First-principles data

[r²SCAN+rVV10] rhombohedral CuUF6 (R-3): modulus of rigidity = 12 GPa, Young's modulus E = 30 GPa
[DFT-r2SCAN] monoclinic Ni3IrSb8 (P2/m): modulus of rigidity = 51 GPa, Young's modulus E = 131 GPa
[r²SCAN+rVV10] cubic ScNi4Zn (F-43m): modulus of rigidity = 78 GPa, Young's modulus E = 204 GPa
[DFT-r2SCAN] NbPt6Cd (P4/mmm): modulus of rigidity = 87 GPa, Young's modulus E = 233 GPa
[r²SCAN+U+rVV10] monoclinic LuWO4 (P2/c): modulus of rigidity = 78 GPa, Young's modulus E = 204 GPa
[r²SCAN+rVV10] CdI2-type vanadium(II) iodide: modulus of rigidity = 12 GPa, Young's modulus E = 31 GPa
[DFT-r2SCAN] monoclinic Ca5MnO6 (C2/m): modulus of rigidity = 74 GPa, Young's modulus E = 185 GPa
[r²SCAN+rVV10] orthorhombic caesium pentafluorotellurate(IV) (CsTeF5) (Pnma): modulus of rigidity = 7 GPa, Young's modulus E = 19 GPa
[r²SCAN+U] PbNi7Ta16O48 (P-1): modulus of rigidity = 85 GPa, Young's modulus E = 223 GPa
[DFT-r2SCAN] Ta8Rh (R-3): modulus of rigidity = 64 GPa, Young's modulus E = 176 GPa
[r²SCAN+rVV10] rhombohedral Ca3YTe4 (R-3m): modulus of rigidity = 30 GPa, Young's modulus E = 74 GPa
[DFT-r2SCAN] orthorhombic NbPt2 (Immm): modulus of rigidity = 114 GPa, Young's modulus E = 299 GPa
[DFT-r2SCAN] TaNb4C4 (I4/m): modulus of rigidity = 167 GPa, Young's modulus E = 413 GPa
[r²SCAN+rVV10] orthorhombic Pd3Bi (Pmma): modulus of rigidity = 33 GPa, Young's modulus E = 92 GPa
[DFT-r2SCAN] tetragonal Ti4WIr3 (I4/mmm): modulus of rigidity = 84 GPa, Young's modulus E = 226 GPa
[DFT-r2SCAN] orthorhombic ordered W0.8125Mo0.1875 (Amm2): modulus of rigidity = 156 GPa, Young's modulus E = 400 GPa
[DFT-r2SCAN] orthorhombic Gd3Si2O8Br (Ima2): modulus of rigidity = 53 GPa, Young's modulus E = 137 GPa
[DFT-r2SCAN] CuHg2InSe4 (Cm): modulus of rigidity = 17 GPa, Young's modulus E = 46 GPa
[DFT-r2SCAN] Cs2CaF4 (I4/mmm): modulus of rigidity = 17 GPa, Young's modulus E = 43 GPa
[DFT-r2SCAN] hexagonal BaMo3Se3 (P63/m): modulus of rigidity = 33 GPa, Young's modulus E = 83 GPa
[r²SCAN+D4] PtB (R-3m): modulus of rigidity = 68 GPa, Young's modulus E = 183 GPa
[r²SCAN+rVV10] orthorhombic HfPt2 (Cmcm): modulus of rigidity = 64 GPa, Young's modulus E = 175 GPa
[DFT-r2SCAN] cubic NiSnSe (P213): modulus of rigidity = 55 GPa, Young's modulus E = 138 GPa
[r²SCAN+rVV10] MgSnSb2 (I-42d): modulus of rigidity = 18 GPa, Young's modulus E = 47 GPa